Calculated properties

At the rev-vdW-DF2 on r²SCAN+rVV10 geometries level, the reaction Si-OH + H2S → Si-SH + H2O of one molecule with one Si-OH bond in amorphous SiO2 with one OH group per six Si atoms (Si36O75H6 model) (mean over 3 typical bonds) (remark: the same calculation in r2SCAN+rVV10 missed its lab check on reaction energies; the glass is a bond-switching model) shows a reaction energy (from the free gas and the empty glass, with the by-product removed to the gas, negative if favourable) of 0.59 eV.

According to RPBE//rev-vdW-DF2, the AlCl3* + NiCl2* → AlCl4* + NiCl* step on the (100) surface of NiAl with Al termination (remark: this method puts whole depositions too far uphill) has a reaction energy (each species adsorbed separately) of 0.32 eV.

At the optB88-vdW//rev-vdW-DF2 level, SiH3Cl(ads) → SiH3(ads) + Cl(ads) on Si-terminated CoSi2(111), CH2CHCH2-precovered at 6.3 nm⁻² (1.12 nm² cell) (remark: not checked against measurements; the surface itself rearranges; the layer rearranges into a higher form than its reference, and a lower one may exist; the search may have missed a lower arrangement of the layer) shows a reaction energy (each species adsorbed separately) of 0.30 eV.

According to RPBE//r²SCAN+rVV10, the etch step (*Si)2(*SiCl)SiCl + Br(g) → Si-Br-Si, with the radical bridging the two atoms whose bond has parted (Br• breaking the Si-Si dimer bond) on Si(100)(2×1)-Cl, one Cl atop each dimer atom (1.18 nm² cell) (remark: not checked against measurements; its electronic state is in doubt; other bonds change too; without the halogen atom's spin-orbit coupling) has a reaction energy (from the separated reactants to the product) of 0.05 eV.

According to r²SCAN+rVV10, the reaction Ge-S + H2S → Ge-SH + H-S of one molecule with one Ge-S bond in non-crystalline GeS2 (at one 2.22 Å bond picked as typical, with the attacked Ge bonded to 4 S, and the leaving S to 2 Ge at an angle of 106° to the bond) (remark: this method missed its lab check on reaction energies; a learned potential made the glass) has a reaction energy (from the free gas and the empty glass, negative if favourable) of 0.16 eV.

At the RPBE//rev-vdW-DF2 level, the dissociation of adsorbed CH3CH2OH into adsorbed CH3CHOH and H on Rh(111) with 1.9 preadsorbed Cp ligands per nm² (1.57 nm² cell) (remark: not checked against measurements) shows a reaction energy (each species adsorbed separately) of 0.19 eV.

According to rev-vdW-DF2, CH3* dissociating into CH2* and H* on Al/Co-terminated CoAl (110) precovered with 7.7 CH3 per square nanometre (0.91 nm² cell) (remark: not checked against measurements; the program warned about an electronic state) has a reaction energy (each species adsorbed separately) of 0.16 eV.

At the RPBE//r²SCAN+rVV10 level, the reaction 2 N (adatoms) → N2(g) (desorption of a group V dimer) at two adatoms in neighbouring hollows (bare N and bare N) on clean Al0.25Ga0.75N(0001) with N adatoms (not counting the cost of moving one adatom there from the 2×2 pattern, 1.04 nm² cell) (remark: not checked against measurements; one random arrangement of the alloy) shows a reaction energy (to the separated products) of -0.54 eV.

According to r²SCAN+rVV10//rev-vdW-DF2, hydrogen transfer from cyclo[CH2CH2CH2CH2CH]* to the mixed Al–Cu-terminated η2-CuAl(001) surface (axes b < c < a), giving cyclo[CH2CH2CH2CHCH]* + H* (remark: not checked against measurements) has a reaction energy (each species adsorbed separately) of 0.29 eV.

At the PBE0-D3(BJ) on r²SCAN+rVV10 geometries level, the reaction Nb-O + H2S → Nb-SH + H-O of one molecule with one Nb-O bond in non-crystalline Nb2O5 (at one 2.01 Å bond picked for a low transition state, with the attacked Nb bonded to 5 O, and the leaving O to 2 Nb at an angle of 151° to the bond) (remark: the same calculation in r2SCAN+rVV10 missed its lab check on reaction energies; a learned potential made the glass; other bonds change too; the search is unsure in glasses with a metal; the attacked bond doesn't fully break) shows a reaction energy (from the free gas and the empty glass, negative if favourable) of -0.54 eV.

According to RPBE//rev-vdW-DF2, CH2CO* → CH2* + CO* on MnP-type RhSi(011) (axes b < a < c), Si termination, 15.2 Si per nm² precoverage (1.58 nm² cell) (remark: not checked against measurements; an adsorbed state may be short-lived; the surface itself rearranges) has a reaction energy (each species adsorbed separately) of 0.49 eV.

According to rev-vdW-DF2, SiICH3* → SiCH3* + I* on the Mo/Si-terminated (110) surface of tetragonal MoSi2 (remark: not checked against measurements) has a reaction energy (each species adsorbed separately) of -0.46 eV.

According to rev-vdW-DF2, the reaction SiCl2I* → SiClI* + Cl* on Ni/Si-terminated NiSi(010) (axes b < a < c) (remark: not checked against measurements) has a reaction energy (each species adsorbed separately) of -0.79 eV.

According to optB88-vdW//rev-vdW-DF2, the reaction CH3NCH* → CH3NC* + H* on Al/Ru-terminated RuAl(110) (remark: not checked against measurements) has a reaction energy (each species adsorbed separately) of 0.00 eV.

According to r²SCAN+rVV10, the reaction Sn-O + NH3 → Sn-NH2 + H-O of one molecule with one Sn-O bond in non-crystalline SnO2 (lowest found in a search over such bonds) (remark: this method missed its lab check on reaction energies; a learned potential made the glass; the search is unsure in glasses with a metal) has a reaction energy (from the free gas and the empty glass, negative if favourable) of -0.95 eV.

According to rev-vdW-DF2, the reaction Ni(dmap)2* + H* → Ni(dmap)* + Hdmap* on Al-terminated Ni2Al3(10-11) (Hdmap: 1-dimethylamino-2-propanol, dmap: 1-dimethylamino-2-propoxide) (remark: this method puts whole depositions too far uphill) has a reaction energy (each species adsorbed separately) of 0.80 eV.